Computed values

1. BaCaIn₂Cl₆ (R3): r2SCAN+rVV10 mean electron effective mass 1.00 m_e
2. TlPb₂LaBr₈ (P2/m): r2SCAN+rVV10 mean electron effective mass 0.90 m_e